Simulation summary

Calculations on RbReF6 (R-3m) with HSE yield a theoretical E_gap of 1.83 eV.
With HSE, we obtain for monoclinic InBi2S4Cl (C2/m, #12) a theoretical E_gap of 2.34 eV.
With r2SCAN+rVV10, we obtain for Na2HgSiS4 (I-4) a theoretical E_gap of 2.61 eV.
With HSE, we obtain for orthorhombic Rh2SrO4 (Pnma, #62) a theoretical E_gap of 2.48 eV.